Calculated properties

Sc4CSe3 (space group Cmmm), neutral C vacancy, 32-atom cell, from the pure elements; GGA-PBEsol; E_f: 1.72 eV
sodium manganese pyrophosphate (space group P-1, #2), Cd(Na) center (5-fold site), 1 in 8; GGA-PBEsol; substitutional energy: 3.64 eV